Computed values

## Ti<sub>4</sub>In<sub>3</sub>B<sub>2</sub> (space group C2/m, No. 12)
r2SCAN results
remark: the magnetic order is undecided
largest atomic moment: 0.95 μB
magnetisation: 0.00 T
size of the spin polarisation at Fermi level: 0.00 %
lead of parallel spins over the best other order: -3 meV per magnetic atom